At the PBEsol level, MoWO₆ in P4mm (biaxially strained by -2.4% in the (001) plane) shows a volume of 13.7 Å³/atom. At the HSE06@PBE level, GeCO4 in P21 shows a theoretical minimum direct band gap of 5.884 eV. At the PBEsol level, MoCrO6 in Amm2 (-1.5% biaxial strain in the (001) plane) shows a volume of 13.6 Å³/atom. According to PET-OMat-S (machine-learned potential), Co₆MoTa in P4/mmm has an elastic stiffness constant C44 of 161.8 GPa, a ν_H of 0.270, a longitudinal acoustic velocity (polycrystalline average) of 5.858 km s⁻¹, a shear sound speed (polycrystalline) of 3.288 km s⁻¹ and a Debye temperature from elastic constants of 479.1 K. At the PET-MAD-S 1.6 (machine-learned potential) level, ZrW₂C₃ in P3̄m1 shows a bulk modulus of 287 GPa. At the PET-MAD-S 1.6+D3(BJ) (machine-learned potential) level, NbTaP₂ in Imm2 shows a volume of 15.6 Å³/atom. According to LDA, GaIn₃Te₂Se₂ in Cm (uniaxially strained by -1% along [100]) has an energy difference ΔE with respect to the unstrained lattice of 0.211 meV atom⁻¹ and a tension-positive uniaxial stress of -0.227 GPa. At the PBEsol level, Ti₂CaSrO₆ in P4mm ((001)-plane biaxial strain: +3.6%, cell clamped out of plane) (remark: doubtful) shows a shortest bond length from Sr to its first coordination sphere of 2.632 Å and a distance from strontium to the furthest atom in its first coordination sphere of 3.030 Å. At the SevenNet-l3i5 (machine-learned potential) level, PtRh in R3̄m (biaxially strained by -4.5% in the (101̄0) plane) shows a volume of 14.5 Å³/atom. According to PBE, PtAsCu6 in Fm-3m (remark: without LO-TO splitting) has a highest optical phonon frequency at Γ of 225 cm^-1. At the PBE level, NbVO₄ in P2₁ (AFM, alternating (001) planes) shows a lattice parameter a of 5.598 Å, a b lattice parameter of 4.733 Å, a lattice constant c of 5.616 Å, a mass per unit volume of 5.139 g cm⁻³ and a mean distance to the closest neighbouring atom of 1.965 Å. At the PBE level, Ge3Si3N8 in C2 shows an effective mass of electrons of 0.34 m_e.